| compound | case | functional | remark | interatomic distance from Be averaged over its first nearest neighbors (1NN) [Å] | shortest bond length around Be [Å] | longest bond length around Be [Å] | Be displacement from the substitutional site [Å] | mean NN distance d$_{NN}$ of the replaced atom (undoped host) [Å] |
|---|---|---|---|---|---|---|---|---|
| ZnO (space group P63mc) with 1.39% Be occupancy of the Zn sites (5.9×10²⁰ Be atoms per cm³) | periodic impurity array (q = 0), undoped r2SCAN latt. params., site sym. 3m | DFT-r2SCAN | not checked against measurements | 1.705 | 1.694 | 1.709 | 0.02 | 1.973 |